Computed values

| formula | space group | method | result |
|---|---|---|---|
| Ca4NBr5 | C2/m, monoclinic | r2SCAN+rVV10 | energy separation ΔE to the next valence band 0.02 eV |
| Na3BiSiO4(CO3) | P2_1/m, monoclinic | r2SCAN | energy separation ΔE to the next valence band 0.00 eV |
| Hf6CoGe2 | P-62m | r2SCAN | single-crystal elastic constant C11 227 GPa; single-crystal elastic constant C12 84.5 GPa; single-crystal elastic constant C13 113 GPa; single-crystal elastic constant C33 177 GPa; single-crystal elastic constant C44 96.4 GPa |
| Ni7(PO4)6 | C2/m, monoclinic | r2SCAN+U | theoretical electronic band gap 0.08 eV |
| diboron tetrachloride | Pbca, orthorhombic | r2SCAN+rVV10 shifted to the HSE06 gap | direct absorption edge (α = 1 μm⁻¹) 4.12 eV; theoretical excess of the optical onset over the energy gap 0.12 eV; direct absorption edge (α = 10 μm⁻¹) 4.52 eV; α_dir(589 nm) 0.00 per μm; theoretical maximum power conversion efficiency of a 0.5 μm thick solar cell from direct absorption 0.0 % |
| PZT 50/50 | P4mm, tetragonal | r2SCAN | electron DOS mass mde 3.2 m_e; electron effective density of states (Nc) at 300 K 1.4e+20 cm⁻³; ΔE to next CB 0.11 eV; hole eff. mass 0.61 m_e; density-of-states mass md* for holes 1.0 m_e; hole effective density of states (Nv) at 300 K 2.7e+19 cm⁻³ |
| Y2Ti2Ge2N | I4/mmm, tetragonal | r2SCAN | reflectance at 450 nm 43 %; reflectance at 550 nm 48 %; reflectance at 633 nm 46 %; reflectance at 650 nm 46 % |
| KCuHfSeS2 | Cmcm, orthorhombic | r2SCAN | E_hull 14 meV/atom; cohesive energy of the solid 4.66 eV atom⁻¹; density 5.18 g/cm³; ΔHf (incl. SOC) -1.403 eV atom⁻¹ |
| PdVSe4 | Cm, monoclinic | r2SCAN+rVV10 | B/G ratio 2.22; speed of sound (longitudinal) 3.13 km/s; transverse wave speed cT 1.66 km/s; mean sound velocity vm 1.86 km/s; Debye temperature θD 199 K; minimum lattice thermal conductivity 0.47 W/m-K |
| NaPtO(SO4) | C2/c, monoclinic | HSE06 | theoretical electronic band gap 1.49 eV |
| Li2BaNb2O7 | C2/m | r2SCAN | electron effective mass along the a axis 0.38 m_e; electron mass parallel to the b-axis 0.43 m_e |
| Rb3Tl3CrCl8 | C2/m, monoclinic | r2SCAN+U+rVV10 | hole eff. mass (4° from a) 11 m_e; b-axis hole effective mass 30 m_e |
| PdAg2Al6 | Immm, orthorhombic | r2SCAN | single-crystal elastic constant C44 45.2 GPa; single-crystal elastic constant C55 24.2 GPa; single-crystal elastic constant C66 46.9 GPa |
| Pd3V2S8 | P-3m1, trigonal | r2SCAN + spin-orbit coupling | SOC-induced valence-band spin splitting 0.00 meV; valence-band spin-splitting coefficient α 0.00 eV Å; SOC-induced conduction-band spin splitting 0.00 meV; CB spin-splitting coefficient α 0.00 eV Å |
| ScMgSn4 | I4/mcm, tetragonal | r2SCAN | partial DOS of Sc 3d states at EF per eV and Sc atom 0.74; partial DOS of Sn 5s states at EF per eV and Sn atom 0.056; partial DOS of Sn 5p states at EF per eV and Sn atom 0.52 |
| MnTeI | Pmmn | r2SCAN+rVV10 | formation enthalpy -0.52 eV atom⁻¹ |